monoclinic VAgOF4 in P2_1/c by optB88-vdW -> volume 13.2 Å³/atom